First-principles data

GGA-PBEsol predicts that a substitutional gold impurity at the nickel site (site 3 of 3) in orthorhombic Fe2Co3Ni3 [Pmmm] (1 out of 12) has an electronic DOS in a window of about ±0.4 eV centered on the Fermi energy of 0.863 states/eV per atom, a spin polarisation near the Fermi level of -44.99 %, a total spin magnetic moment of the cell of 47.11 μB and a maximum spin magnetic moment on a single atom of 2.665 μB.
LAK gives trigonal Hf3S2Se3Te [P3m1] (remark: doubtful) an electronic DOS in a window of about ±0.4 eV centered on the Fermi energy of 0.117 states/eV per atom.
LDA+SOC predicts that orthorhombic Pt3Au [Cmmm] has an electronic DOS in a window of about ±0.4 eV centered on the Fermi energy of 0.995 states/eV per atom.
DFT-LDA gives a substitutional arsenic impurity at the tellurium site in rhombohedral B2CTe [R3m] (25% As substitution) an electronic DOS in a window of about ±0.4 eV centered on the Fermi energy of 0.173 states/eV per atom.
GGA-PBEsol gives a neutral Ir vacancy in fcc Ir [Fm-3m] (27-atom cell) an electronic DOS in a window of about ±0.4 eV centered on the Fermi energy of 1.054 states/eV per atom.
r2SCAN+D3(BJ)-ATM predicts that a neutral vacant germanium site in C54 TiGe2 [Fddd] (periodic cell with 36 atoms) has an electronic DOS in a window of about ±0.4 eV centered on the Fermi energy of 0.439 states/eV per atom.
GGA-PBEsol gives cubic Ru4AlGe3 [Im-3m] (remark: doubtful) an electronic DOS in a window of about ±0.4 eV centered on the Fermi energy of 0.334 states/eV per atom.
DFT-LDA gives W4GeSi7 [Amm2] an electronic DOS in a window of about ±0.4 eV centered on the Fermi energy of 0.143 states/eV per atom.
DFT-LDA gives trigonal CuInSSe [P3m1] an electronic DOS in a window of about ±0.4 eV centered on the Fermi energy of 0.225 states/eV per atom.
r²SCAN predicts that a neutral vacant carbon site (next to 6 Ta) in trigonal Ta2NbC3 [P-3m1] (periodic cell with 24 atoms) has an electronic DOS in a window of about ±0.4 eV centered on the Fermi energy of 0.349 states/eV per atom.
AM05 predicts that tetragonal Mg2AgCuAs2 [P-4m2] has an electronic DOS in a window of about ±0.4 eV centered on the Fermi energy of 0.094 states/eV per atom.
GGA-PBEsol predicts that Ti4TaNbRu6 [Amm2] (remark: doubtful) has an electronic DOS in a window of about ±0.4 eV centered on the Fermi energy of 0.596 states/eV per atom.
GGA-PBE predicts that a substitutional phosphorus impurity at the germanium site in rhombohedral Sn2CGe [R3m] (25% P substitution) has an electronic DOS in a window of about ±0.4 eV centered on the Fermi energy of 0.218 states/eV per atom.
SCAN gives a substitutional cobalt impurity at the copper site in hexagonal ThCu2 [P6/mmm] (16.7% Co substitution) an electronic DOS in a window of about ±0.4 eV centered on the Fermi energy of 0.699 states/eV per atom.
optB88-vdW predicts that P substituting for S in Janus PtSSe [P3m1] (1 in 9) has an electronic DOS in a window of about ±0.4 eV centered on the Fermi energy of 0.194 states/eV per atom.
BLYP predicts that orthorhombic TiGeSi [Fdd2] has an electronic DOS in a window of about ±0.4 eV centered on the Fermi energy of 0.381 states/eV per atom.
GGA-PBE gives the neutral carbon self-interstitial in cubic Ge7C [P-43m] (periodic cell with 32 atoms) an electronic DOS in a window of about ±0.4 eV centered on the Fermi energy of 0.222 states/eV per atom.
DFT-LDA gives Cu2NF [P-4m2] an electronic DOS in a window of about ±0.4 eV centered on the Fermi energy of 0.344 states/eV per atom.
GGA-PBEsol gives a substitutional antimony impurity at the lead site (site 5 of 5) in monoclinic Pt2Pb7Sn [Cm] (7.14% Sb substitution) an electronic DOS in a window of about ±0.4 eV centered on the Fermi energy of 0.483 states/eV per atom.
WC predicts that a substitutional germanium impurity at the aluminum site in rhombohedral InAlAsSb [R3m] (1 out of 7) has an electronic DOS in a window of about ±0.4 eV centered on the Fermi energy of 0.140 states/eV per atom.
DFT-LDA gives orthorhombic Fe2PtNi [Cmmm] an electronic DOS in a window of about ±0.4 eV centered on the Fermi energy of 0.830 states/eV per atom, a spin polarisation near the Fermi level of -44.89 % and a maximum spin magnetic moment on a single atom of 2.738 μB.
GGA-PBEsol predicts that Mg2Y4Ge3Sb [Amm2] has an electronic DOS in a window of about ±0.4 eV centered on the Fermi energy of 0.337 states/eV per atom and a mixing energy relative to MgY2Ge2 and MgY2Sb2 in the P4/mbm structure of 28.14 meV/atom.
GGA-PBE gives a neutral vacant nickel site in tetragonal RuNiSi4 [P4/mmm] (periodic cell with 24 atoms) an electronic DOS in a window of about ±0.4 eV centered on the Fermi energy of 0.396 states/eV per atom.
GGA-PBE predicts that a substitutional gallium impurity at the germanium site in tetragonal ordered PdGe0.5Si0.5 [P4mm] (1 out of 8) has an electronic DOS in a window of about ±0.4 eV centered on the Fermi energy of 0.214 states/eV per atom.
GGA-PBEsol gives a neutral vacant gold site (11-fold site) in rhombohedral Li4Au2SiSn [R3m] (periodic cell with 32 atoms) an electronic DOS in a window of about ±0.4 eV centered on the Fermi energy of 0.266 states/eV per atom.
vdW-DF-C09 gives a neutral B interstitial in AlCu [P-6m2] (36-atom cell) an electronic DOS in a window of about ±0.4 eV centered on the Fermi energy of 0.267 states/eV per atom.
GGA-PBEsol predicts that Y2Re4SiGeC2 [Amm2] has an electronic DOS in a window of about ±0.4 eV centered on the Fermi energy of 0.510 states/eV per atom.
r²SCAN predicts that monoclinic ordered Ge0.375Sn0.375Si0.25 [Cm] has an electronic DOS in a window of about ±0.4 eV centered on the Fermi energy of 0.059 states/eV per atom.
PW91 gives a substitutional silver impurity at the copper site in hexagonal Au2CuSn3 [P6_3/mcm] (25% Ag substitution) an electronic DOS in a window of about ±0.4 eV centered on the Fermi energy of 0.380 states/eV per atom.
r²SCAN gives NbAsP [C2/m] an electronic DOS in a window of about ±0.4 eV centered on the Fermi energy of 0.134 states/eV per atom.
GGA-PBE predicts that Co substituting for Ru (next to 4 Al and 4 Ti) in TiTaRu2Al2 [Pmm2] (12.5% Co) has an electronic DOS in a window of about ±0.4 eV centered on the Fermi energy of 0.562 states/eV per atom.
DFT-LDA predicts that a neutral vacant iron site in hexagonal BaFe2Al9 [P6/mmm] (periodic cell with 24 atoms) has an electronic DOS in a window of about ±0.4 eV centered on the Fermi energy of 0.443 states/eV per atom.